{"formula": "gas-phase reaction B(OiPr)3 → BH(OiPr)2 + Me2CO", "xc": "transition-state theory on ωB97M-V//PBE0-D3(BJ)", "remark": "not checked against measurements", "lg(k∞/s⁻¹) at T = 200 °C": -16.3, "lg(k∞/s⁻¹) at T = 300 °C": -11.0, "lg(k∞/s⁻¹) at T = 400 °C": -7.2}
{"formula": "gas-phase dissociative electron attachment e⁻ + AuCl(CNMe) → AuCl⁻ + CNMe", "case": "CNMe: methyl isocyanide", "xc": "B2GP-PLYP-D3(BJ)//ωB97X-D3(BJ)", "remark": "not checked against measurements", "thermodynamic threshold (T = 0 K) [eV]": 0.84}
{"formula": "hydroxylated (1̄11) surface of monoclinic HfO₂ with 2.3 terminal and 2.3 bridging OH groups per nm²", "case": "C atom (bonded to 2 H, C and Ga; one of 2 alike) of intact adsorbed GaEt3, adsorption density 0.76 nm⁻²", "xc": "r2SCAN ΔSCF on r2SCAN+rVV10 geometries", "remark": "its lab check passed, but had no case like this", "BE(C 1s) relative to E_vac of the surface prior to adsorption (single-line experimental calibration) [eV]": 288.28}
{"formula": "a-InGaZnO (In:Ga:Zn = 1:3:6)", "case": "Zn atom (bonded to 4 O; 3.89 Å from the defect) at an O vacancy holding two H (charge +2; as one H on metal and a hydroxyl; the missing O was bonded to 1 Ga and 3 Zn; nearest metals Ga at 1.7 Å, Zn at 2.0 Å, Zn at 2.1 Å, Zn at 2.4 Å and Ga at 3.3 Å)", "xc": "DFT-r2SCAN", "remark": "not checked against measurements; a learned potential made the glass; includes a lasting rearrangement of the glass; without the cell's charged background, about 0.2 eV higher per unit of positive charge; with the core hole its sign may differ", "initial-state Zn 1s binding energy relative to the average for zinc in the defect-free film [eV]": 0.36, "Zn 1s binding energy shift in the initial-state approximation, relative to the same atom without the defect [eV]": 0.22}
{"formula": "monoclinic InGaZnO₄", "sg": "P2/m, monoclinic", "case": "Mn-on-Ga substitution (Mn_Ga), ordered cations, spin moment of 2 μB in the +2 charge state and 3 μB in the +1 charge state", "xc": "DD-r2SCAN", "remark": "such values missed their lab check", "ħω_eff, charge state q = +2, along the +2/+1 configuration coordinate [meV]": 36, "energy released on relaxing charge state +1 from the equilibrium geometry of charge state +2 to its own [eV]": 1.34, "Huang–Rhys factor on the q = +1 potential energy surface, starting from the q = +2 structure": 32, "ħω_eff, charge state q = +1, along the +2/+1 configuration coordinate [meV]": 38, "emission linewidth at 0 K for electron capture by the +2 charge state [eV]": 0.60}
{"formula": "gaseous Ir(PF3)2⁺", "case": "singlet, cation of: bis(trifluorophosphine)iridium", "xc": "ωB97X-D3(BJ)", "Ir–P distance (center to ligand) [Å]": 2.115, "∠P–Ir–P [degrees]": 90}
{"formula": "amorphous Al₂O₃ surface with an OH density of 7.2 nm⁻²", "case": "reaction O-H* + SiHCl3 → O-SiHCl2* + HCl, 1.11 nm² periodic slab, gas held at 10 Pa", "xc": "transition-state theory on ωB97M-V//r2SCAN+rVV10", "remark": "r2SCAN+rVV10 missed its lab check on sticking probabilities; includes a surface proton's move; one patch of a glass that a learned potential made; other bonds change too; the slab has a lower form", "Arrhenius activation energy at 250 °C, relative to the adsorbed state [eV]": 0.10, "log10 of the forward rate constant from the adsorbed state (s⁻¹) at 250 °C": 11.9}
{"formula": "reaction RuCl₂(CO)₂* → RuCl₂(CO)* + CO* on Ru/Si-terminated CsCl-type RuSi(110)", "xc": "r2SCAN+rVV10//rev-vdW-DF2", "remark": "the same calculation in rev-vdW-DF2 missed its lab check; further bonds break past the saddle", "ETS − EIS, with the adsorbed reactant as initial state [eV]": 0.79}
{"formula": "NCO⁻ formation from gaseous WF₅(NCO) by electron-induced ion-pair dissociation, leaving WF₅⁺", "xc": "r2SCAN-D4//ωB97X-D3(BJ)", "remark": "not checked against measurements", "thermodynamic threshold (T = 0 K) [eV]": 9.40}
{"formula": "interstitial O in a non-crystalline In-Ga-Zn mixed oxide (In:Ga:Zn = 1:4:1 by moles of metal)", "case": "at a site where it rests at charge 0 as a peroxide ion, with O bonded to Ga at 2.03 Å, Ga at 2.10 Å, and O bonded to Zn at 2.03 Å, In at 2.17 Å, In at 2.25 Å", "xc": "DFT-r2SCAN", "remark": "a learned potential made the glass; not checked against measurements, and a related check on crystals missed; one site in one model", "charge-state transition level (0/2−) referenced to the VBM [eV]": 0.49}
{"formula": "cleavage of the Si-N bond in Si(NH₂)(OH)₂-NHSiH₃ (a Si3N4 model cluster) by aqueous F⁻", "case": "3 extra explicit H2O, [etchant] = 1 M, associative pathway", "xc": "ωB97M-V/SMD//B3LYP-D4", "remark": "this method missed its lab check; ωB97M-V's Si-N barriers are far below those from measured etch rates", "free energy of activation ΔG_act (25 °C, max. rise from reactants or any prior minimum) [kJ/mol]": 69.2, "log₁₀(k_TST/s⁻¹) per bond (25 °C, [etchant] = 1 M)": 0.7, "Eyring log(k2/M⁻¹ s⁻¹) per bond at 25 °C and infinite dilution": 0.7}
{"formula": "gas-phase dissociative ionization e⁻ + Hf(CH2Ph)Cl3 → Hf(CH2Ph)Cl2 + Cl⁺ + 2 e⁻", "xc": "ωB97M-V//ωB97X-D3(BJ)", "remark": "not checked against measurements", "thermodynamic threshold (T = 0 K) [eV]": 18.11}
{"formula": "gas-phase reaction CH3C(CH3)O → CH3CO + CH3", "xc": "RPBE//PBE0-D3(BJ)", "ΔHr(T = 298 K) [kJ/mol]": 311.6}
{"formula": "clean Mo(110)", "case": "trimethylindium adsorbed, 1.12 nm² periodic slab, gas held at 10 Pa", "xc": "transition-state theory on optB88-vdW//r2SCAN+rVV10", "remark": "not checked against measurements", "log₁₀ of the equilibrium fractional surface coverage of the undissociated molecule at 250 °C, reactions excluded": -8.0}
{"formula": "amorphous In-Ga-Zn oxide (In:Ga:Zn = 4:1:1)", "case": "O atom (bonded to 3 In and 1 Zn; 3.73 Å from the defect) at interstitial H (charge +1; as a hydroxyl; nearest metals Ga at 2.5 Å, In at 2.5 Å, In at 2.5 Å, Zn at 2.7 Å and In at 3.3 Å)", "xc": "DFT-r2SCAN", "remark": "not checked against measurements; a learned potential made the glass; without the cell's charged background, about 0.2 eV higher per unit of positive charge; with the core hole its sign may differ", "initial-state O 1s binding energy relative to the average for oxygen in the defect-free film [eV]": 0.36, "O 1s binding energy shift in the initial-state approximation, relative to the same atom without the defect [eV]": 0.09}
{"formula": "Lu vacancy on Al/Lu-terminated C15 Al2Lu(110)", "case": "bulk-truncated surface, most stable termination", "xc": "RPBE + transition-state theory with r2SCAN vibrations", "remark": "the same calculation in r2SCAN missed its lab check on pure metals' adatoms; this ideal face wouldn't be stable in equilibrium", "log10 D_defect (cm²/s) at 300 °C, ∥ [1̄10]": -9.8, "decimal logarithm of the thickness-weighted surface mass diffusivity δD in cm³/s at 100 °C, [1̄10] direction, in the stoichiometric crystal": -27.0, "decimal logarithm of the thickness-weighted surface mass diffusivity δD in cm³/s at 300 °C, [1̄10] direction, in the stoichiometric crystal": -21.0, "decimal logarithm of the thickness-weighted surface mass diffusivity δD in cm³/s at 400 °C, [1̄10] direction, in the stoichiometric crystal": -19.3}
{"formula": "Ir(111) surface with a 1/4 ML (2×2) oxygen overlayer in fcc hollow sites", "case": "Ru atom (in C14H17Ru; bonded to 10 C) of the adsorbed product of the step Ru(EtCp)2 → C14H17Ru* + H* (Ru(EtCp)2 dissociates at a C-H bond of an ethyl's CH3), adsorption density 0.98 nm⁻²", "xc": "r2SCAN ΔSCF on r2SCAN+rVV10 geometries", "remark": "its lab check passed, but had no case like this; its calibration, in a metal, may not carry over; the product may have lower forms; less sure for a transition metal in a compound", "Ru 3d5/2 BE (vs. EF, one-point calibration to experiment) [eV]": 279.80}
{"formula": "the reaction Ta(HCl)(NH)Cl4* → Ta(NH)Cl4* + HCl* on N-terminated ε-TaN(10-11)", "xc": "harmonic transition-state theory on optB88-vdW//rev-vdW-DF2", "remark": "the same calculation in rev-vdW-DF2 missed its lab check on barriers; a lower path, on which other bonds change too, may exist; a reactant or product has no intact minimum; further bonds break past the saddle", "log10 of the forward rate constant in s⁻¹ at 200 °C": 5.5, "log10 of the forward rate constant in s⁻¹ at 300 °C": 6.8, "log10 of the forward rate constant in s⁻¹ at 400 °C": 7.7}
{"formula": "Ir(Me-amd)(CO)2 adsorbed on Si-terminated IrSi(011) (axes b < a < c)", "case": "Me-amd: N,N'-dimethylacetamidinate", "xc": "rev-vdW-DF2", "maximum C–N bond distance in the adsorbate [Å]": 1.47, "internal C-C bond length of the adsorbate [Å]": 1.50, "Ir–N bond distance in the adsorbate [Å]": 2.17, "maximum Ir–C bond distance in the adsorbate [Å]": 1.98, "maximum C–O bond distance in the adsorbate [Å]": 1.27}
{"formula": "first transition state of Si-O bond breaking in the aqueous etching of SiO₂ by HF (modeled with the Si(OSiH₃)(OH)₂-OH cluster)", "case": "3 further explicit waters, etchant at 1 mol/L, associative path; at this point: Si-F forms and 2 H transfers", "xc": "ωB97M-V/SMD//B3LYP-D4", "Wiberg bond index (WBI) for the Si-O bond to the departing group": 0.68, "IAO partial charge of the central Si [e]": 1.90, "net atomic charge of the leaving O from IAO population analysis [e]": -0.88, "Wiberg bond index of the forming Si–F bond": 0.27}
{"formula": "clean Cu(111)", "case": "(cyclopentadienyl)tris(dimethylamido)hafnium adsorbed on a full inhibitor layer of benzotriazole (bound by benzotriazole → C6H4N3* + ½ H2; 4.7 per nm²), 1.48 nm² periodic slab, gas held at 10 Pa", "xc": "transition-state theory on r2SCAN+rVV10", "remark": "not checked against measurements; with estimated vibrations", "log₁₀ of the equilibrium fractional surface coverage of the undissociated molecule at 250 °C, reactions excluded": -9.9}
{"formula": "SiH₃ on acac-precovered Ru(0001) (2.5 acac/nm²)", "case": "1.59 nm² cell, acac: acetylacetonate", "xc": "rev-vdW-DF2", "smallest bond length between Si of the adsorbate and Ru of the surface [Å]": 2.32, "smallest bond length between H of the adsorbate and Ru of the surface [Å]": 1.72, "maximum Si–H bond distance in the adsorbate [Å]": 1.79}
{"formula": "isolated slab with 6 metal-atom layers built from bulk ferroelectric Pca21 ZrO₂ in the (100) orientation", "case": "polar axis c, 1×2 cell, bare, doped with 1 Ge for Zr per 51 Å² cell, dopants in the middle layers", "xc": "LDA on r2SCAN+rVV10 geometries", "remark": "not checked against measurements; includes the doped film's leaving its phase", "Ge doping energy ΔE with uptake of GeO₂ (rutile) and release of ZrO₂ (monoclinic) [eV per Ge]": -0.208, "absolute change on doping in the vacuum-level difference between the two faces [eV]": 0.02}
{"formula": "4H-SiC", "sg": "P63mc", "case": "Rh on Si's site, on the hexagonal site of Si, net spin 2 μB at charge -1 and 3 μB at charge -2", "xc": "DFT-r2SCAN", "remark": "such values missed their lab check", "emission FWHM at 0 K for hole capture in charge state -2 [eV]": 0.34}